{"compound": "HI on Ru(0001) with preadsorbed ethylbenzene (1.3 molecules/nm²)", "system": "1.59 nm² cell, PhEt: ethylbenzene", "method": "optB88-vdW//rev-vdW-DF2", "remark": "the same calculation in rev-vdW-DF2 missed its lab check on clean surfaces; an adsorbed state may be short-lived; the clean surface's cell may differ in width", "adsorption energy difference from the bare surface (positive if weaker) [eV]": 0.01}
{"compound": "N adatom on Rh(111) with 2.5 Me-amd per nm² preadsorbed", "system": "1.57 nm² cell, Me-amd: N,N'-dimethylacetamidinate", "method": "optB88-vdW//rev-vdW-DF2", "remark": "the same calculation in rev-vdW-DF2 missed its lab check on clean surfaces; the clean surface's cell may differ in width", "adsorption energy difference from the bare surface (positive if weaker) [eV]": -0.03}